Calculations on AsF4LaMn2 (Pmmm) with r²SCAN+U yield a density ρ of 3.89 g/cc and a formation energy with respect to competing phases of 286 meV atom⁻¹. Calculations on Au2HgS2 (C2/c) with r²SCAN+rVV10 yield a density ρ of 8.60 g/cc, a formation energy with respect to competing phases of 89 meV atom⁻¹ and a cohesive energy of 2.96 eV/atom. Calculations on Bi2CdRa2 (Ibam) with r²SCAN+rVV10 yield a density ρ of 7.77 g/cc, a formation energy with respect to competing phases of -36 meV atom⁻¹ and a cohesive energy of 2.81 eV/atom. With r²SCAN+rVV10, we obtain for CsF3OV (P4bm) a density ρ of 4.49 g/cc, a formation energy with respect to competing phases of 35 meV atom⁻¹ and a cohesive energy of 4.97 eV/atom. With r²SCAN+U, we obtain for CoLi2O4Rh (Imma) a density ρ of 5.68 g/cc and a formation energy with respect to competing phases of 12 meV atom⁻¹. With DFT-PBE, we obtain for Mn2V (I4/mmm) a density ρ of 7.73 g/cc, a formation energy with respect to competing phases of 111 meV atom⁻¹, a cohesive energy of 4.48 eV/atom and a N(E_F) of 1.21 per eV per atom. With DFT-r2SCAN, we obtain for Li2BaRh2 (I4/mmm) a density ρ of 5.84 g/cc, a cohesive energy of 3.15 eV/atom and a N(E_F) of 0.84 per eV per atom. With DFT-r2SCAN, we obtain for Tl2Pb7S10 (R3m) a density ρ of 6.94 g/cc, a formation energy with respect to competing phases of 107 meV atom⁻¹, a cohesive energy of 3.27 eV/atom and a N(E_F) of 0.08 per eV per atom. Calculations on Cu3PtZn4 (I4/mmm) with DFT-r2SCAN yield a density ρ of 10.38 g/cc, a formation energy with respect to competing phases of 12 meV atom⁻¹, a cohesive energy of 3.15 eV/atom and a N(E_F) of 0.24 per eV per atom. With DFT-r2SCAN, we obtain for Ag2CsF5 (P-1) a density ρ of 5.09 g/cc, a formation energy with respect to competing phases of 28 meV atom⁻¹ and a cohesive energy of 3.13 eV/atom. Calculations on Mn2NiO6Y (Pc) with DFT-r2SCAN yield a density ρ of 5.77 g/cc and a N(E_F) of 0.14 per eV per atom. Calculations on Ga6Hg3S11 (P1) with DFT-PBEsol yield a density ρ of 5.06 g/cc.